Calculated properties

We ran HSE06 on N substituting for O, with H added, near the a-HfO<sub>2</sub>/a-InGa<sub>3</sub>Zn<sub>2</sub>O<sub>8</sub> interface (in the amorphous InGa<sub>3</sub>Zn<sub>2</sub>O<sub>8</sub>, 0.6 Å away from interface 1) (remark: one site in one model; one charge is only metastable; the glass itself may hold the carrier; the passivant doesn't stay bonded at the defect; includes a wider rearrangement of the stack; this method missed its lab check) and found that its transition level above valence band of amorphous InGa3Zn2O8 (+2/+1) is 2.93 eV.
We ran TASK on N on O's site near the interface of amorphous Al2O3 on amorphous InGa3Zn2O8 (0.2 Å into the amorphous InGa3Zn2O8 from interface 1, at a site bonded to 1 Al + 1 Ga + 1 Zn) (remark: one site in one model; the same calculation in HSE06 missed its lab check) and found that its transition level above valence band of amorphous InGa3Zn2O8 (0/-1) is 1.39 eV.